Computed values

solid Zr(C16H22Si)Cl2 (C16H22Si has SMILES CC(C)(C)c1c[cH-]c([Si](C)(C)c2ccc[cH-]2)c1), molecular crystal, space group P21/c, 4 formula units per primitive cell, an ordered model of a disordered crystal; rev-vdW-DF2 (remark: this method missed its lab check on differences between like compounds; this functional's sublimation energies depend on the pseudopotentials); electronic energy change on sublimation (no vibrational terms): 129.7 kJ mol⁻¹; approximate solid-to-gas enthalpy change at 298 K (static energy change − 2RT): 124.8 kJ mol⁻¹; negative of the intermolecular contribution to the lattice energy (−U<sub>inter</sub>): 135.5 kJ mol⁻¹; conformational energy change from the in-crystal to the relaxed gas-phase geometry: -5.8 kJ mol⁻¹
clean (110) surface of NiAl, N atom (bonded to H, and to 2 Al and Ni of the surface) of intact adsorbed NH, coverage 1.08 per nm²; r²SCAN ΔSCF on r²SCAN+rVV10 geometries (remark: its lab check passed, but had no case like this); N 1s binding energy (referenced to the Fermi level, calibrated to one measured line): 396.77 eV
ZnSe (space group F-43m), I on Se's site at the coherent twin boundary on (111), a rotation twin, charge +1; r2SCAN (remark: not checked against measurements); dopant segregation energy at the site closest to the fault plane, taken from the side of the polar fault with the lower dopant energy, negative values meaning segregation is favored: -0.013 eV
gas-phase reaction Ge2H6 → GeH(GeH3) + H2; ωB97M(2)//PBE0-D3(BJ) (remark: not checked against measurements); ΔH<sub>rxn</sub> at 298 K: 163.3 kJ mol⁻¹
Sn<sub>2</sub>Ca<sub>3</sub>O<sub>7</sub> (space group Cmc2<sub>1</sub>); HSE06 on r²SCAN+rVV10 geometries; theoretical energy gap: 4.55 eV
SF<sub>4</sub> adsorbate on Si(111) with a complete Si–H termination layer, coverage 0.87 per nm², intact; r²SCAN+rVV10; q<sub>ads</sub> (Bader, net): -0.04 e; adsorbate-induced shift of the vacuum level: 0.22 eV
gas-phase dissociative ionization e⁻ + RuCpH → RuH⁺ + Cp + 2 e⁻; r²SCAN-D4//ωB97X-D3(BJ) (remark: not checked against measurements; a ground state's spin is unsure); thermodynamic threshold energy at 0 K: 11.99 eV
an O vacancy near the interface of amorphous Al2O3 on amorphous InGaZnO4, 0.6 Å into the amorphous Al2O3 from interface 1, at a site bonded to 3 Al; TASK (remark: one site in one model; shallow levels aren't counted; a lower structure may be missing); Fermi-level-independent charge state in the band gap of amorphous InGaZnO<sub>4</sub>: 2 e
Rh (space group Fm-3m), free-standing (100) nanofilm (thickness 1.33 nm), 7 atomic layers, 300 K, current along [011]; RPBE on rescaled r²SCAN geometries (remark: not checked against measurements); width-normalized ballistic conductance at ΔE<sub>F</sub> = -0.2 eV: 32.2 G₀/nm; width-normalized ballistic conductance at ΔE<sub>F</sub> = -0.1 eV: 30.8 G₀/nm; width-normalized ballistic conductance at ΔE<sub>F</sub> = +0.1 eV: 30.3 G₀/nm; width-normalized ballistic conductance at ΔE<sub>F</sub> = +0.2 eV: 30.9 G₀/nm
C<sub>2</sub>H<sub>5</sub> adlayer on the Cu(111) surface, 0.9 nm² cell; rev-vdW-DF2; work function at an adsorbate density of 4.4 nm⁻²: 4.00 eV; layer-averaged Bader charge of the adsorbates at a surface density of 4.4 nm⁻²: -0.28 e; work function at an adsorbate density of 5.5 nm⁻²: 4.00 eV; layer-averaged Bader charge of the adsorbates at a surface density of 5.5 nm⁻²: -0.28 e; work function at an adsorbate density of 6.7 nm⁻²: 3.95 eV; layer-averaged Bader charge of the adsorbates at a surface density of 6.7 nm⁻²: -0.28 e
H-covered hcp Ru(11-20), coverage of one H atom per surface cell, 80 Å² surface cell; PBEsol + Boltzmann transport (remark: the same calculation in r2SCAN missed its lab check); fraction of drift momentum lost in surface scattering, 1 - p (0 if specular): 0.669; excess resistivity × film thickness per surface, thick-film limit, mean over current directions: 5.17 μΩ cm nm; surface-scattering contribution to the resistivity–thickness product per surface, thick-film limit, current along [0001]: 2.74 μΩ cm nm; surface-scattering contribution to the resistivity–thickness product per surface, thick-film limit, current along [1-100]: 7.62 μΩ cm nm; diffuse electron scattering cross section per defect: 4.1 Å²; defect-induced increase in the resistivity-thickness product, scaled to a defect density of 1 nm⁻²: 0.32 μΩ cm nm
HI* → H* + I* on Ni/Si-terminated NiSi(111); r²SCAN+rVV10//rev-vdW-DF2 (remark: not checked against measurements); reaction energy with each species adsorbed separately: -2.15 eV
bixbyite In2O3 (space group Ia-3), Zn on In's site next to a vacancy of In, charge -1, spin 1/2, on the In site with 6 O at a mean 2.18 Å and the In site with 6 O at a mean 2.19 Å, about C1 symmetry, nucleus: Zn with 5 O at 2.04 to 2.17 Å, part of the defect, 2.73 Å from the atom with the most spin; HSE06 (remark: the isotropic part lacks core polarization); a<sub>iso</sub>(⁶⁷Zn): -2.15 MHz; axial component (A∥ − A<sub>iso</sub>)/2 of the ⁶⁷Zn hyperfine tensor: 0.30 MHz
melt-quenched amorphous InGaZnO<sub>4</sub> (quench rate 3 K/ps), Ga atom (bonded to 4 O; 2.96 Å from the defect) at interstitial H (charge -1; as H on metal; nearest metals Zn at 1.6 Å, Zn at 1.8 Å, Ga at 2.8 Å, Ga at 3.0 Å and In at 3.1 Å); r2SCAN (remark: such values missed their lab check; a learned potential made the glass; usually not the lowest form at this charge); ⁷¹Ga NMR quadrupolar coupling parameter C_Q: 13.3 MHz; quadrupolar asymmetry parameter η<sub>Q</sub>: 0.42
the gas-phase dissociative electron attachment e⁻ + NiCl(NH2) → Ni(NH2)⁻ + Cl; B2GP-PLYP-D3(BJ)//ωB97X-D3(BJ) (remark: not checked against measurements; a ground state's spin is unsure); thermodynamic threshold energy at 0 K: 3.61 eV
Au_i in amorphous Ta<sub>2</sub>N, relaxed from the largest voids, mean over sites; PBEsol on r²SCAN geometries (remark: not checked against measurements; a learned potential made the glass; the glass settled further at some sites); dissolution energy relative to bulk Au: 0.02 eV
the reaction CH2NH* → CH2N* + H* on Hf/N-terminated HfN(100); r²SCAN+rVV10//rev-vdW-DF2 (remark: not checked against measurements; the program warned about an electronic state); reaction energy with each species adsorbed separately: 0.41 eV
clean Mo(110), reaction [O]* + Mo(NMe2)4 → NMe2* + [O]Mo(NMe2)3 (Mo(NMe2)4 = tetrakis(dimethylamido)molybdenum) at a full inhibitor layer of acetic acid (bound by AcOH → C2H3O* + O* + ½ H2; 3.9 per nm²), 1.54 nm² cell; r²SCAN+rVV10 (remark: not checked against measurements; from a constrained structure, not a true saddle; the true top may be higher); ΔE<sub>TS</sub> (vs. separated reactants): 0.56 eV
gas-phase dissociative ionization e⁻ + SiMe3(NEt2) → SiMe2(NEt2)⁺ + CH3 + 2 e⁻; B2GP-PLYP-D3(BJ)//ωB97X-D3(BJ) (remark: not checked against measurements); thermodynamic threshold energy at 0 K: 9.01 eV
amorphous In-Ga-Zn-O (In:Ga:Zn = 3:1:2), O atom (bonded to 2 In and 1 Zn; to 2 In and 2 Zn without the defect; 3.11 Å from the defect) at an O vacancy (charge +2; the missing O was bonded to 3 In and 1 Zn; nearest metals Zn at 1.9 Å, In at 2.3 Å, In at 2.4 Å, In at 2.6 Å and In at 3.4 Å); HSE06 on r²SCAN geometries (remark: such values missed their lab check; a learned potential made the glass; includes a lasting rearrangement of the glass); ¹⁷O QCC (C_Q): 5.35 MHz
gas-phase dissociative ionization e⁻ + CH2NHMe → MeN=CH2⁺ + H + 2 e⁻, parent molecule: methylaminomethyl radical; ωB97M-V//ωB97X-D3(BJ) (remark: not checked against measurements); thermodynamic threshold energy at 0 K: 10.49 eV
Rb3Cu8Se6 (space group C2/m), r2SCAN structure, axes b < c < a; HSE06 + Boltzmann transport with a constant mean free path (remark: the same calculation in r2SCAN missed its lab check; so anisotropic that a polycrystal's value can lie far from the mean; numerically unsure, as it hardly conducts in one direction); orientationally averaged weak-field ordinary Hall coefficient at 295 K: 6.65 ×10⁻¹⁰ m³/C
the gas-phase reaction Al(iPrCp)3 → Al(iPrCp)2 + iPrCp; ωB97M-V//PBE0-D3(BJ) (remark: not checked against measurements); ΔH<sub>diss</sub>(298 K) of the bond: 276.4 kJ mol⁻¹; G(products) − G(reactants) at 298 K and 1 bar: 209 kJ mol⁻¹; G(products) − G(reactants) at 500 K and 1 bar: 161 kJ mol⁻¹; G(products) − G(reactants) at 700 K and 1 bar: 113 kJ mol⁻¹
monoclinic HfO2 (space group P21/c), Ba on Hf's site next to C on O's site, charge +2, at a 3-fold site of O, C1 symmetry; RPBE at r²SCAN's lattice (remark: the structure may be metastable in r2SCAN); average C–O bond length over 2 bonds to the defect C: 1.322 Å